## amorphous InGaZnO4 with a low mass density of 4.75 g cm⁻³, O atom (bonded to 1 In, 1 Ga and 1 Zn; 3.59 Å from the defect) at an O vacancy (charge 0; the missing O was bonded to 2 Ga and 1 Zn; nearest metals Ga at 2.1 Å, Ga at 2.4 Å, Zn at 2.6 Å, In at 3.6 Å and In at 3.6 Å)
DFT (r2SCAN) results
remark: not checked against measurements; a learned potential made the glass; with the core hole its sign may differ
initial-state O 1s binding-energy shift (relative to its element's mean in the defect-free film): -0.06 eV
initial-state O 1s binding-energy shift (relative to the same atom without the defect): -0.10 eV